r2SCAN meta-GGA predicts that Y2AlSiC (P21/m) has an average net Bader charge per Y atom of 1.72 e, an average net Bader charge per Al atom of 1.56 e, an average net Bader charge per Si atom of -2.44 e and an average net Bader charge per C atom of -2.57 e.

r2SCAN+rVV10 predicts that C6H4ClIO2S (P21/c) has an average net Bader charge per C atom of -0.07 e, an average net Bader charge per H atom of 0.10 e, an average net Bader charge per O atom of -1.34 e, an average net Bader charge per S atom of 2.76 e, an average net Bader charge per I atom of 0.22 e and an average net Bader charge per Cl atom of -0.27 e.

r2SCAN+U predicts that NbNpBa2O6 (C2/m) has an average net Bader charge per Ba atom of 1.57 e, an average net Bader charge per Np atom of 2.15 e, an average net Bader charge per Nb atom of 2.81 e and an average net Bader charge per O atom of -1.35 e.

r2SCAN meta-GGA gives FeCuCa2O3S (P4/nmm) an average net Bader charge per Ca atom of 1.57 e, an average net Bader charge per Cu atom of 0.42 e, an average net Bader charge per Fe atom of 1.72 e, an average net Bader charge per O atom of -1.37 e and an average net Bader charge per S atom of -1.18 e.

r2SCAN meta-GGA gives ZnCoLa3 (C2/m) an average net Bader charge per La atom of 0.84 e, an average net Bader charge per Co atom of -1.32 e and an average net Bader charge per Zn atom of -1.19 e.

r2SCAN meta-GGA predicts that Ag4Mg6Y (P-6m2) has an average net Bader charge per Y atom of 1.59 e, an average net Bader charge per Mg atom of 1.41 e and an average net Bader charge per Ag atom of -2.52 e.

r2SCAN meta-GGA gives Sc6C2ON2 (C2/m) an average net Bader charge per Sc atom of 1.71 e, an average net Bader charge per C atom of -2.17 e, an average net Bader charge per O atom of -1.49 e and an average net Bader charge per N atom of -1.94 e.

r2SCAN meta-GGA gives PtMo3V4 (P4/mmm) an average net Bader charge per V atom of 0.84 e, an average net Bader charge per Mo atom of -0.49 e and an average net Bader charge per Pt atom of -1.87 e.

r2SCAN meta-GGA predicts that Sr3Ni4Ir2As6 (Immm) has an average net Bader charge per Sr atom of 1.44 e, an average net Bader charge per Ni atom of 0.01 e, an average net Bader charge per Ir atom of -0.67 e and an average net Bader charge per As atom of -0.50 e.

r2SCAN meta-GGA gives Pt2Ru3V4 (C2/m) an average net Bader charge per V atom of 1.11 e, an average net Bader charge per Ru atom of -0.64 e and an average net Bader charge per Pt atom of -1.26 e.

r2SCAN meta-GGA gives Zr3BaN4 (P63/mmc) an average net Bader charge per Ba atom of 1.14 e, an average net Bader charge per Zr atom of 2.13 e and an average net Bader charge per N atom of -1.88 e.

r2SCAN meta-GGA gives SnRhU (P-62m) an average net Bader charge per U atom of 1.42 e, an average net Bader charge per Rh atom of -1.28 e and an average net Bader charge per Sn atom of -0.13 e.